DFT results

Compound; Space group; Case; Method; Remark; Result
monoclinic In6N5Sb; #8; -; PBE; doubtful; density of states within about 0.4 eV of the Fermi level 0.103 states/eV per atom
MnFe2Ni3; Pmma; -1.5% uniaxial strain along [001]; PET-OMat-S (machine-learned potential); -; "energy relative to the unstrained cell 0.677 meV/atom; uniaxial stress, positive in tension -1.242 GPa"
Ta2Nb2C2TeS; Pmm2; -; PBE; -; density of states within about 0.2 eV of the Fermi level 0.383 states/eV per atom
Ga2B3P5; Imm2; +1.2% uniaxial strain along [001]; PET-OMAD-S+D3(BJ) (machine-learned potential); -; "energy relative to the unstrained cell 1.253 meV/atom; uniaxial stress, positive in tension 2.367 GPa"